compound  symmetry  system  theory  magnetic moment on the Mo atom [μB]
Ir (iridium)  Fm$\bar{3}$m, cubic  Mo impurity on the (111) surface, hcp-site molybdenum adatoms on the 12.5 Å wide terraces of non-reconstructed vicinal (332), spaced 8.1 Å apart parallel to the close-packed B step with triangular microfacets  GGA-PBEsol  0.0
W  Im-3m  solute Mo on the (110) surface, unreconstructed, with the step along [1-11], on the vicinal (5 4 -1) surface with terraces 11.6 Å wide, one Mo per 8.2 Å of step, with Mo in place of a step-edge W atom  GGA-PBEsol  0.0